Computed values

hybrid DFT (HSE06) gives Rh on Mo's site in 2H-MoSe2 [P63/mmc] (remark: this charge state isn't settled) a distance from the Rh atom to its nearest neighbour, Se (charge -2) of 2.38 Å and a displacement of the Rh atom from the lattice site (charge -2) of 0.65 Å.
RPBE predicts that Ni substituting for Al at the coincidence interface of NiAl(110) with N-terminated wurtzite AlN(000-1) (one antisite atom per 0.93 nm², matched at 8:11 surface cells, rotated by 12.4°, AlN strained by 3.7% and -2.7%) (remark: not checked against measurements; an idealized interface, with no sites tried inside the AlN) has a segregation energy from a substitutional site in bulk NiAl (negative if bound) (most stable site) of -0.41 eV.